DFT results

* amorphous HfO2 with 6.7×10¹⁴ OH/cm², reaction O-H* + HfCl4 → O-HfCl3* + HCl at a full inhibitor layer of dichlorodimethylsilane (bound by SiMe2Cl2 + H* → SiC2H6Cl* + HCl; 3.3 per nm²), less one molecule per cell,, 1.19 nm² cell, gas at 10 Pa: transition-state theory on r2SCAN+rVV10 (remark: not checked against measurements; one patch of a glass that a learned potential made; with estimated vibrations) Arrhenius activation energy referenced to the adsorbed state at 250 °C 1.17 eV, log10 of the first-order pre-exponential factor for reaction of the adsorbed species in s⁻¹ at 250 °C 13.1, log10 of the first-order rate constant for reaction of the adsorbed species, in s⁻¹, at 250 °C 1.9, base-10 logarithm of the reverse rate coefficient in s⁻¹ at 250 °C 8.7, decadic logarithm of the reaction probability per incident molecule at 250 °C -4.5
* bare TiN(100), reaction [C6H5N]H* + ZnEt2 → [C6H5N]ZnEt* + C2H6 (ZnEt2 = diethylzinc) at a full inhibitor layer of aniline (bound by aniline → C6H6N* + ½ H2; 4.5 per nm²), less one molecule per cell,, 1.78 nm² cell: rev-vdW-DF2//r2SCAN+rVV10 (remark: not checked against measurements; its electronic state is in doubt) activation barrier relative to the adsorbed state 1.76 eV, energy change of reaction from isolated reactants to adsorbed products -1.38 eV